DFT results

In$_{5}$N$_{3}$As$_{2}$ (R3m, #160) by PET-OMat-S (machine-learned potential) -> softest optical mode frequency at q = 0 (negative if unstable) 32.73 1/cm
CuAgAl2S3Te (P1), P1 order with 50% unlike pairs by DFT (PBEsol) -> ΔE$_{f}$ -0.58 eV atom⁻¹
HfFe$_{4}$Cu (F-43m, #216) by HSE06 hybrid DFT -> ΔE$_{f}$ 0.05 eV atom⁻¹
Cs$_{2}$PtF$_{6}$ (P-3m1, #164), [1-100]–[11-20] shear strain: +2.25% by r2SCAN meta-GGA -> strain energy 0.408 meV per atom, σ$_{shear}$ 0.317 GPa
V$_{5}$Ga$_{4}$ (I4/mmm, #139), under biaxial strain of +1.5% in the (001) plane by r2SCAN meta-GGA -> cell volume per atom 14.2 A^3/atom
Mg2Ni8ZnAu (P-4m2) by PET-OMat-S (machine-learned potential) -> cell volume per atom 12.8 A^3/atom
Co$_{2}$PtCu (P4mm, #99) by r2SCAN meta-GGA (remark: without LO-TO splitting) -> highest-frequency Γ mode without LO–TO splitting 261 1/cm
Ni$_{5}$Au$_{2}$Sn (I4/mmm, #139) by optB88-vdW -> density of states within about 0.2 eV of the Fermi energy 0.892 states/eV per atom
ordered SnS$_{1.5}$Se$_{0.5}$ (P-1, #2) by rev-vdW-DF2 -> theoretical VBM–CBM gap 0.58 eV
L12 TiPd$_{3}$ (Pm-3m, #221) by HSE06 hybrid DFT -> elastic modulus C$_{44}$ 115.1 GPa, ν$_{VRH}$ 0.301, v$_{L}$ (polycrystal) 5.547 km/s, transverse elastic wave velocity in the polycrystal 2.958 km/s, Debye temperature (elastic) 401.9 K
Zn$_{3}$InAlSe$_{6}$ (R3, #146), under biaxial strain of -1.5% in the (0001) plane by r²SCAN+D3(BJ) -> harmonic average of the effective mass of holes over crystal directions 0.653 mₑ
AgCu$_{2}$I$_{4}$ (P-42m, #111), under biaxial strain of -1% in the (110) plane by DFT (PBEsol) -> density of states within about 0.2 eV of the Fermi energy 0.715 states/eV per atom, strain energy 0.793 meV per atom, average in-plane stress (tensile positive) -0.416 GPa
Sr2LuInTe4 (P2/m), at 1 GPa by r2SCAN meta-GGA -> reflectivity at 589 nm 30.72 %, n(589 nm) 3.399, optical extinction coefficient at a wavelength of 589 nm 0.521, n(193 nm) 1.191, optical extinction coefficient at a wavelength of 193 nm 2.149
C$_{17}$H$_{22}$B$_{10}$ (P-1, #2) by HSE06+D3(BJ) -> theoretical VBM–CBM gap 2.64 eV
ordered Hf$_{0.5}$Zr$_{0.5}$Pd$_{3}$ (P4/mmm, #123) by DFT-LDA (remark: doubtful: the average over energy may be far from the value at the Fermi level itself, and can even change the other way) -> density of states within about 0.4 eV of the Fermi energy 0.660 states/eV per atom
La$_{2}$Ni$_{3}$MnGa$_{4}$ (P-4m2, #115) by PET-OMat-S (machine-learned potential) -> B$_{0}$ 87 GPa
Hf4ZrTi3O4 (Cm), +0.8% biaxial strain in the (010) plane by r2SCAN meta-GGA -> theoretical VBM–CBM gap 0.00 eV
Cu2V2Se3S3 (Pm) by optB88-vdW -> density of states within about 0.2 eV of the Fermi energy 0.589 states/eV per atom
BaMg2Ag4 (I4/mmm) by SevenNet-0 (machine-learned potential) -> softest optical mode frequency at q = 0 (negative if unstable) 46.81 1/cm
TlHF2 (R-3m) by HSE06 hybrid DFT -> cell volume per atom 20.3 A^3/atom
C$_{4}$H$_{12}$CuN$_{2}$O$_{4}$ (P2$_{1}$/c, #14), P = 2 GPa by PBEsol+D3(BJ) -> magnetic moment per atom 0.04 Bohr magnetons per atom
Li$_{3}$ScAs$_{2}$ (P-3m1, #164) by SevenNet-l3i5 (machine-learned potential) -> elastic modulus C$_{44}$ 34.96 GPa, ν$_{VRH}$ 0.257, v$_{L}$ (polycrystal) 5.259 km/s, transverse elastic wave velocity in the polycrystal 3.010 km/s, Debye temperature (elastic) 391.8 K
ordered GaP$_{0.2}$As$_{0.8}$ (R-3m, #166) by HSE06 hybrid DFT (remark: doubtful: it includes the strain energy of another functional's geometry) -> ΔE$_{f}$ -0.03 eV atom⁻¹
Mg$_{3}$WAu$_{12}$ (P4/mmm, #123) by EAM (force field) (remark: without LO-TO splitting) -> highest-frequency Γ mode without LO–TO splitting 305 1/cm